Formula	Case	Functional	Remark	Result
a parallel bilayer of CdI2-type ZnBr2 on PtSe2 in AbC BcA stacking	sites lettered from the bottom, anions in capitals, strained to a common lattice	r2SCAN+rVV10	not checked against measurements	VB maximum position w.r.t. the vacuum above the slab (at 0.10 of the Γ→K segment) -5.841 eV; VBM weight on layer 1 from the bottom 100 %; VBM weight on layer 2 from the bottom 0.00 %; conduction band minimum (CBM) relative to the top-side vacuum level, at 0.44 of the way from Γ to M -4.233 eV; layer-resolved CBM weight (layer 1, numbered bottom to top) 98 %; layer-resolved CBM weight (layer 2, numbered bottom to top) 2 %
Ta on one N site 0.8 Å below the N-terminated ε-TaN(10-11) surface	off-site relaxation of Ta	r2SCAN+rVV10 on rescaled rev-vdW-DF2 geometries	the same calculation in rev-vdW-DF2 missed its lab check on pure metals	defect formation energy of substitutional Ta at N site, referenced to elemental solid Ta and gaseous NH3 minus 3/2 H2 3.20 eV
amorphous 2:1:2 indium-gallium-zinc oxide	H on metal at interstitial H (charge -1)	LAK on r2SCAN geometries	such values missed their lab check, which had only other elements; a learned potential made the glass; some sites aren't minima in HSE06; some sites include a lasting rearrangement of the glass; most sites probably have a lower form	⟨abs(C_Q)⟩ of ²H over 8 sites bonded to 1 In and 1 Zn 0.054 MHz; mean ²H abs(C_Q), 5 sites bonded to 2 Zn 0.059 MHz
Cu at the coincidence interface of Rh(111) with N-terminated WC-type TaN(0001)	one solute atom per 1.00 nm², matched at 16:13 surface cells, rotated by 13.9°, TaN strained by 1.5% and 1.5%	r²SCAN	this method missed its lab check; an idealized interface, with no sites tried inside the TaN; the host has moments that may be an artifact; the fracture surfaces are metastable	free-surface minus interface segregation energy per solute atom (Rice-Wang, negative = embrittling), with the solute on the TaN fracture surface 0.76 eV; change in ideal work of separation per unit area on solute segregation, solute remaining on the TaN surface 0.12 J/m^2
the reaction Ti(CH3)Cl3* → Ti(CH3)Cl2* + Cl* on Al-terminated γ-TiAl(110) precovered with 8.8 Cl per nm²	1.37 nm² cell	harmonic transition-state theory on rev-vdW-DF2	this method missed its lab check on clean surfaces' barriers; the surface itself rearranges; the layer rearranges into a lower form than its reference; an adsorbed state may be short-lived; counts from the reactant's rearranged layer; the top may be too high, as its layer is in a higher form than the reactant's; the search may have missed a lower arrangement of the layer; may include a further rebuilding of the surface; the layer is metastable; only an estimate, as no saddle converged; may be too fast, as any rise to the separated fragments isn't counted	log10(k_f/s⁻¹) at 200 °C -18.4; log10(k_f/s⁻¹) at 300 °C -13.5; log10(k_f/s⁻¹) at 400 °C -10.0
zinc-blende GaP	vacancy on the gallium sublattice neighboring the hydrogen interstitial (V(Ga)–H(i)), net charge 0, S = 1 spin state, roughly trigonal (C_3v)	DD-PBE0 on HSE06 geometries	-	N↑ − N↓ summed over all Ga atoms 0.18 electrons; N↑ − N↓ summed over all H atoms 0.04 electrons; N↑ − N↓ summed over all P atoms 1.78 electrons
reaction Ni(EtCp)2* → Ni(EtCp)* + (EtCp)* on Al/Ni-terminated NiAl(110) precovered with 12.2 Al per nm²	periodic surface cell of 1.64 square nanometres	r2SCAN+rVV10//rev-vdW-DF2	the same calculation in rev-vdW-DF2 missed its lab check on clean surfaces' barriers; DFT didn't follow the whole path	activation energy (E_a) relative to the adsorbed reactant state 0.68 eV; transition-state energy referenced to the vapour-phase reactant -0.69 eV
gaseous ZnEt2(AsH3)	name: (arsine)diethylzinc	binary-encounter-Bethe (BEB) theory on Hartree-Fock orbitals with an ωB97M-V threshold	this method missed its lab check	peak electron-impact TICS 19.5 Å²